Calculated properties

TiN (Pm-3m)
functional: PBEsol
density of states within about 0.4 eV of the Fermi level: 0.792 states/eV per atom

Hf3Zr2V3N8 (R3m)
functional: optB88-vdW
remark: doubtful: the cell's symmetry or starting geometry may have kept it from a lower structure
density of states within about 0.4 eV of the Fermi level: 0.553 states/eV per atom